DFT results

formula & symmetry & experimental value & functional & remark & formation enthalpy [eV/atom] \\
\hline
InTlNa$_{2}$Cl$_{4}$ & P2/m & - & r2SCAN+rVV10 & doubtful: it includes the strain energy of another functional's geometry & -1.57 \\
PbCu2O2 & I41/amd & - & WC & - & -0.59 \\
SrGe$_{2}$Br$_{5}$Cl & Cm & - & SCAN+rVV10 & - & -1.36 \\
GaPdY$_{2}$ & Amm2 & - & HSE06 & - & -0.88 \\
CsMgP & P4/nmm & - & PET-MAD-S 1.6 (machine-learned potential) & - & -0.80 \\
SrGaBS4 & P4/nbm & - & r2SCAN+D3(BJ)-ATM+SOC & - & -1.28 \\
AlNi$_{2}$Y & P4/mmm & - & HSE06 & doubtful: it includes the strain energy of another functional's geometry & -0.42 \\
CuPt$_{2}$Ta & Pmmm & - & PBEsol & - & -0.53 \\
MoTiSi & Ima2 & - & HSE06 & - & -0.59 \\
AuZr$_{2}$Hf & P4/mmm & - & LDA & - & -0.35 \\
CuSr$_{2}$O$_{2}$F$_{2}$ & I4/mmm & - & SevenNet-l3i5 (machine-learned potential) & - & -2.62 \\
GaCoRuGe & F$\bar{4}$3m & - & PBEsol & - & -0.25 \\
AlCuLaSi$_{2}$ & I$\bar{4}$m2 & - & PBEsol & - & -0.53 \\
MgCs$_{2}$I$_{2}$Cl$_{2}$ & I4/mmm & - & PET-OMAD-S (machine-learned potential) & - & -1.77 \\
SnAgAu & Imm2 & - & PBEsol & - & -0.08 \\
CrVO4-type InPO$_{4}$ & Cmcm & - & RPA@r2SCAN & - & -2.18 \\
AuNa$_{2}$KSe$_{2}$ & Pnnm & - & PBEsol & - & -0.83 \\
Cs2TiF6 & Fm-3m & - & LDA & - & -3.49 \\
RhClI2 & C2/m & - & r2SCAN+D3(BJ)-ATM & - & -0.72 \\
SnSr$_{2}$O$_{2}$SeS & Cm & - & WC & doubtful: it includes the strain energy of another functional's geometry & -1.95 \\
Be2Zn4Se2TeS3 & Cm & - & r2SCAN+SOC & doubtful: it includes the strain energy of another functional's geometry & -0.85 \\
LiSrCuF6 & P312 & - & PBEsol & - & -2.60 \\
SrScIr4 & F-43m & - & r2SCAN-L & - & -0.50 \\
quartz (SiO$_{2}$) & P3$_{2}$21 & formation enthalpy -910.9 kJ/mol (low quartz (α-quartz), 298 K) & PBEsol & - & -2.88 \\